Simulation summary

[r²SCAN] 4H-SiC (P63mc) with Pb on 6.25% of the Si sites (3.0×10²¹ cm⁻³), periodic array of neutral dopants, site beside 4 C (hexagonal), at the undoped r2SCAN lattice, site symmetry 3m (remark: not checked against measurements; another form is close in energy, and other methods may prefer it): mean nearest-neighbor distance of Pb = 2.109 Å, shortest nearest-neighbor distance of Pb = 2.101 Å, longest nearest-neighbor distance of Pb = 2.135 Å, displacement of Pb from the lattice site = 0.04 Å, mean nearest-neighbor distance of the replaced atom in the undoped host = 1.888 Å, mean linear lattice strain if the cell were freed = 1.342 %